Simulation summary

Sc₆Sb₂P (space group P6̄2m), substitutional In on the Sb site, 25% In by vdW-DF-cx => electronic density of states near the Fermi level (within about 0.4 eV) 1.215 states/eV per atom
TaIr₈Al₂₇ (space group C2/m), middle pair by PBEsol => electronic density of states near the Fermi level (within about 0.4 eV) 0.213 states/eV per atom, pair binding energy (negative = bound) 0.114 eV
Ba5Sr5Mg2 (space group C2/m), neutral Mg vacancy, 36-atom cell by HSE12 => electronic density of states near the Fermi level (within about 0.4 eV) 1.073 states/eV per atom
MgAgSe₂O₆ (space group C2/m), substitutional Sb on the Se site, 1 in 6 by r2SCAN (remark: doubtful: the average over energy may be far from the value at the Fermi level itself, and can even change the other way) => electronic density of states near the Fermi level (within about 0.4 eV) 0.289 states/eV per atom
CaYSe₂ (space group P4/mmm), substitutional Pb on the Ca site, 1 in 8 by r2SCAN+SOC => electronic density of states near the Fermi level (within about 0.4 eV) 0.337 states/eV per atom
TiPd₂Zn (space group I4/mmm), substitutional vanadium on the Ti site, 1 in 8 by optPBE-vdW (remark: doubtful: the average over energy may be far from the value at the Fermi level itself, and can even change the other way) => electronic density of states near the Fermi level (within about 0.4 eV) 0.723 states/eV per atom
Ti₄Cu₃O₁₂ (space group Im3̄) by HISS => electronic density of states near the Fermi level (within about 0.4 eV) 0.282 states/eV per atom
V₅S₄ (space group I4/m), substitutional Na on the vanadium site (7-fold site), 1 in 15 by HSE06 (remark: doubtful: the average over energy may be far from the value at the Fermi level itself, and can even change the other way) => electronic density of states near the Fermi level (within about 0.4 eV) 0.370 states/eV per atom